Task: estimate the N12 result for Co9Fe2InN3 (No. 164) (remark: doubtful: it includes the strain energy of another functional's geometry).
Answer: FeCo3N–InCo3N mixing energy (Pm-3m endmembers as reference) 1.011 meV per atom